Calculated properties

Within r2SCAN, AlIn3N4 in Cm (-1.5% biaxial strain in the (010) plane) is found to have a longest N–neighbour distance in the first coordination sphere of 2.208 angstrom and a lattice strain Δd/d$_0$ of the (010) planes of 1.343 %. Within PBEsol, ordered Ge$_{0.5}$Si$_{2.5}$N$_4$ in No. 6 ((001) biaxial strain, ε = +3%) is found to have a longest N–neighbour distance in the first coordination sphere of 1.855 angstrom and a lattice strain Δd/d$_0$ of the (001) planes of -2.260 %. ordered Ga$_{0.625}$Al$_{0.375}$N in No. 8 ((001) biaxial strain, ε = -2.4%) was studied in PBE, where its longest N–neighbour distance in the first coordination sphere equals 1.974 angstrom and its lattice strain Δd/d$_0$ of the (001) planes equals 1.111 %. Within PBEsol, Sc$_4$N$_3$F$_3$ in No. 5 ([100] axis strained uniaxially by +2%) is found to have a longest N–neighbour distance in the first coordination sphere of 2.260 angstrom and an average Poisson strain of -0.983 %. Within r2SCAN+D3(BJ), NbNBr in Pmn21 (+0.5% uniaxial strain along [100]) is found to have a longest N–neighbour distance in the first coordination sphere of 2.072 angstrom and an average Poisson strain of -0.144 %. Within PBE, ScIn7N8 in C2/m (-3% uniaxial strain along [001]) is found to have a longest N–neighbour distance in the first coordination sphere of 2.382 angstrom and an average Poisson strain of 0.793 %. Within r2SCAN, Ti$_5$NbC$_2$N$_2$ in No. 5 ((001) biaxial strain, ε = +1%) is found to have a longest N–neighbour distance in the first coordination sphere of 2.158 angstrom and a lattice strain Δd/d$_0$ of the (001) planes of -0.629 %. W$_3$TaN$_4$ in No. 38 ((001) biaxial strain, ε = +2%) was studied in PBE, where its longest N–neighbour distance in the first coordination sphere equals 2.270 angstrom and its lattice strain Δd/d$_0$ of the (001) planes equals -1.298 %. Within PBEsol, ordered Mg$_{0.5}$Zn$_{0.5}$SiN$_2$ in No. 7 (at a pressure of 5 GPa) is found to have a longest N–neighbour distance in the first coordination sphere of 1.754 angstrom and a relative change in volume ΔV/V$_0$ of -2.434 %. AlInScN$_3$ in No. 8 ((001) biaxial strain, ε = -2.4%) was studied in PBEsol, where its longest N–neighbour distance in the first coordination sphere equals 2.407 angstrom and its lattice strain Δd/d$_0$ of the (001) planes equals 2.496 %. GeSiN2O in Cm (+1% biaxial strain in the (001) plane) was studied in PBEsol, where its longest N–neighbour distance in the first coordination sphere equals 1.839 angstrom and its lattice strain Δd/d$_0$ of the (001) planes equals -0.272 %. Within PBE, orthorhombic ZnGeN2 in Pna21 (-1.5% biaxial strain in the (100) plane) is found to have a longest N–neighbour distance in the first coordination sphere of 2.050 angstrom and a lattice strain Δd/d$_0$ of the (100) planes of 1.004 %. Within PBE, Ti2N2O in Cmc21 is found to have a longest N–neighbour distance in the first coordination sphere of 1.929 angstrom. Within PBEsol, Ta$_3$Al$_3$N$_8$ in No. 6 ((001) biaxial strain, ε = +1.5%) is found to have a longest N–neighbour distance in the first coordination sphere of 2.195 angstrom and a lattice strain Δd/d$_0$ of the (001) planes of -1.435 %. Within PBEsol, ordered Ta$_{0.5}$Nb$_{0.5}$N in No. 12 ((001) biaxial strain, ε = +1.5%) is found to have a longest N–neighbour distance in the first coordination sphere of 2.235 angstrom and a lattice strain Δd/d$_0$ of the (001) planes of -0.948 %. Y6ScGaN8 in P2/m (-1.2% biaxial strain in the (001) plane) was studied in PBEsol, where its longest N–neighbour distance in the first coordination sphere equals 2.419 angstrom and its lattice strain Δd/d$_0$ of the (001) planes equals 0.637 %.